1. Yb₂CdS₄ in I4₁/amd, neutral missing S atom (VS), 28-atom supercell, referenced to the pure elements: r2SCAN (remark: doubtful) energy of formation 1.11 eV
2. NbMnIrAl in F4̄3m, (1 1 0) surface, 8.6 Å thin film: HISS ionization potential 5.00 eV
3. Zr₃Ti₃Ge₂P in P6̄2m: PBEsol average volume per atom 17.0 Å³ per atom
4. Ag4HgGe2S7 in Cc: DD-r2SCANH calculated max. energy gap near EF 1.785 eV, calculated E_LUMO − E_HOMO 1.785 eV
5. NiAu, thin film exposing the (001) face, around 14 angstroms thick, outermost gold swapped out for copper: HSE06 net magnetic moment μ 0.39 μB per atom
6. YSc4In3N8 in P2/m, neutral In vacancy (site 2 of 2), 32-atom cell, from the pure elements: PBEsol (remark: doubtful) energy of formation 5.10 eV
7. Nb3Ir in Pm-3n, Co substituting for Nb, 1 in 24: PBEsol ΔE_sub 0.92 eV
8. NbIr in P4/mmm: r2SCAN+SOC density of states within about 0.4 eV of the Fermi energy 0.827 states/eV per atom
9. Hf₄C₃S in R3̄m, neutral H interstitial (Hᵢ), supercell size: 32 atoms: r2SCAN density of states within about 0.4 eV of the Fermi energy 0.235 states/eV per atom
10. GaGe₂Sb in I4̄2d, (1 1 0) surface, 4.2 Å thin film: PBEsol γ_surf 0.70 J/m2
11. BaRhTeO6, (11-20) film, about 8 Å thick (on the ordered crystal's own axes), with S for the outermost O: HISS calculated VBM–CBM gap 0.00 eV
12. Pt4SSe5Te2 in P1, neutral Pt-on-Te antisite (site 1 of 2), 24-atom cell: r2SCAN+rVV10 density of states within about 0.4 eV of the Fermi energy 0.222 states/eV per atom
13. ZrIrPdAl in F-43m, (110) surface, 4.5 Å film: HSE06 density of states within about 0.2 eV of the Fermi energy 0.398 states/eV per atom
14. BeZnSeTe in Pmm2, neutral Te interstitial (Teᵢ), 32-atom supercell, referenced to the pure elements: r2SCAN energy of formation 2.91 eV
15. MgCdSeTe in R3m: GW (G0W0@PBEsol) calculated minimum direct energy gap 1.828 eV
16. MgFeAlO₄ in Imma, neutral Al-on-Mg antisite defect (AlMg), supercell size: 28 atoms: r2SCAN mean radial displacement of the defect's first coordination shell (positive outward) -0.116 Å, maximum displacement of a host atom from its unrelaxed position 0.123 Å